First-principles data

According to r2SCAN, an excess sulfur atom in a-Ti₃₅Al₁₅N₅₀ (mean of all supercells, at the rate-limiting saddle of the lowest-barrier percolating path) (remark: a learned potential made the glass) has a distance from S to the nearest host atom of 2.09 Å and a CN(S) of 5.3.